Simulation summary

## CaPt4Ag [F-43m]
PET-OMat-S (machine-learned potential) results
formation enthalpy: -0.54 eV atom⁻¹

## Pt4AgZn3 [I4/mmm]
GGA-PBEsol results
N(E) within ~0.2 eV of EF: 0.269 states/eV per atom

## CO2 [P4_2/mnm, no. 136], under an applied pressure of 1 GPa
rVV10 results
remark: doubtful: two programs disagree under rVV10
harmonic average of the effective mass of holes over crystal directions: 2.618 m_0

## Ca2WSeO8 [P2/c, no. 13], ε_[100] = +2.25%, uniaxial
GGA-PBEsol results
harmonic average of the effective mass of holes over crystal directions: 2.237 m_0
strain-induced change in total energy: 1.518 meV per atom
longitudinal stress in uniaxial tension (+) or compression (−): 1.935 GPa

## MnTiF6 [R-3, no. 148]
r²SCAN results
formation enthalpy: -3.44 eV atom⁻¹

## FeB4 [Pnnm, no. 58], ε_[010] = +3%, uniaxial
OFR2 results
N(E) within ~0.2 eV of EF: 0.337 states/eV per atom
strain-induced change in total energy: 12.61 meV per atom
longitudinal stress in uniaxial tension (+) or compression (−): 18.82 GPa

## Hf3Pt2NiSi3 [Imm2, no. 44]
PET-OMat-S (machine-learned potential) results
compression modulus: 142 GPa

## YbI2 [Pnnm, no. 58], +3.6% shear deformation between [001] and [100]
HSE results
median photon energy hν for optical transitions: 7.902 eV
strain-induced change in total energy: 1.305 meV per atom
shear stress: 0.280 GPa

## Au8In2SnPbSb4 [Cmmm, no. 65]
DFT-LDA results
cell volume per atom: 22.3 A^3/atom

## CsCl-type NiMn, +2% strain along [001], no Poisson relaxation
HSE results
N(E) within ~0.2 eV of EF: 0.135 states/eV per atom
spin polarization ratio near the Fermi energy: 100 %
largest local spin magnetic moment μ_spin: 4.089 Bohr magnetons
strain-induced change in total energy: 2.673 meV per atom
longitudinal stress in uniaxial tension (+) or compression (−): 3.601 GPa

## BeHgGe2As4 [P1, no. 1]
SOGGA11 results
remark: doubtful: it includes the strain energy of another functional's geometry
ΔE vs. I-42m order: 8.064 meV per atom

## Al4NAsSb2 [P3m1], on the lattice of Ga4NAsSb2
HSE results
calculated band gap Eg: 0.00 eV

## ordered Sb2S0.5Se2.5 [C2/m, no. 12], -1.2% equibiaxial strain in (001)
HSE results
calculated band gap Eg: 0.00 eV

## Ni4Zn3 [I4/mmm, no. 139]
r²SCAN results
compression modulus: 158 GPa

## CuZn7 [R-3m, no. 166]
vdW-DF2 results
calculated band gap Eg: 0.00 eV

## BaCaSnAs2 [Cmc2_1, no. 36]
r²SCAN results
harmonic average of the effective mass of holes over crystal directions: 0.320 m_0